Calculated properties

scandium zirconium silicide ScZr2Si2 (space group P4/mbm) / r²SCAN (remark: metallic, and in good metals electrons carry most of the heat) / bulk/shear modulus ratio: 1.40 / longitudinal sound velocity: 6.99 km s⁻¹ / shear-wave speed cs: 4.23 km s⁻¹ / average sound velocity: 4.68 km s⁻¹ / Debye temperature: 523 K / amorphous limit of the lattice thermal conductivity: 1.2 W m-1 K-1
Eu2Tc2O7 (space group Fd-3m) / r²SCAN / real part ε1 of the complex permittivity for 633 nm light: 5.9 / imaginary part of the dielectric constant at a wavelength of 633 nm: 1.8
o'-P2O5 / r2SCAN+rVV10 / C44: 58.9 GPa / C55: 25.7 GPa / C66: 39.7 GPa
CaLa8Y2 intermetallic (space group C2/m) / r²SCAN / logarithmic volume derivative of the magnetic moment: 3.11 / bulk modulus B: 23.7 GPa
La8RuGa2 intermetallic (space group C2/m) / r²SCAN / minimum lanthanum–ruthenium bond distance d_min: 2.77 Å / closest La–La contact distance: 3.06 Å / minimum lanthanum–gallium bond distance d_min: 3.25 Å
strontium manganese fluoride Sr2MnF6 (space group P42/mnm) / r2SCAN+U / n-type DOS effective mass: 0.35 m0 / effective density of states at the conduction band edge at 300 K: 5.2e+18 cm^-3 / ΔE to next CB (same spin): 1.10 eV / separation between Ec↑ and Ec↓: 0.27 eV / hole eff. mass: 14 m0 / hole DOS mass mdh: 13 m0
CoN2Se2 (space group C2/m) / r2SCAN+rVV10 / imaginary part of the interband dielectric function at 0.5 eV: 5.4 / imaginary part of the interband dielectric function at 0.75 eV: 1.0 / imaginary part of the interband dielectric function at 1 eV: 6.5 / imaginary part of the interband dielectric function at 1.25 eV: 4.6 / imaginary part of the interband dielectric function at 1.5 eV: 10 / imaginary part of the interband dielectric function at 2 eV: 9.8
lanthanum manganese osmium oxide La5MnOs3O16 (space group P-1) / r2SCAN+U / calculated dE_g^dir/d ln V: 1.41 eV / logarithmic volume derivative of the magnetic moment: 0.63 / bulk modulus B: 150 GPa
ytterbium boride YbB12 (space group Fm-3m) / r²SCAN / real part ε1 of the complex permittivity for 633 nm light: 5.8 / imaginary part of the dielectric constant at a wavelength of 633 nm: 10
niobium iron bismuth antimonide Nb2Fe2BiSb (space group Pm) / HSE06 / calculated energy band gap: 1.30 eV
MnZrF6 (space group R-3) / r2SCAN+U / C15: -1.2 GPa
barium niobium oxide BaNb2O6 (space group Pbam) / r²SCAN / bulk/shear modulus ratio: 2.08 / longitudinal sound velocity: 6.15 km s⁻¹ / shear-wave speed cs: 3.33 km s⁻¹ / average sound velocity: 3.72 km s⁻¹ / Debye temperature: 461 K / amorphous limit of the lattice thermal conductivity: 1.2 W m-1 K-1
Ca3YGa4 (space group P4/mmm) / r²SCAN / reflection dip wavelength λ_dip: 670 nm / reflectivity at the dip: 56 %
Rb2CuBrF6 (space group I4/mmm) / HSE06 / calculated energy band gap: 1.92 eV
lanthanum rhodium germanide La2RhGe (space group P21/m) / r²SCAN / mass density: 7.12 g cm⁻³
nickel cobalt chromium oxide NiCoCrO4 (space group P4122) / r2SCAN+U / shear modulus G: 55.8 GPa / modulus of elasticity: 153 GPa / Poisson's ratio ν: 0.38 / mass density: 5.50 g cm⁻³ / bulk modulus B: 206 GPa / elastic anisotropy (universal index): 2.3